DFT results

Q: What does r2SCAN give for Cu1 Ta2 W2 (space group I4/mmm)?
A: The formation energy is 0.06 eV per atom.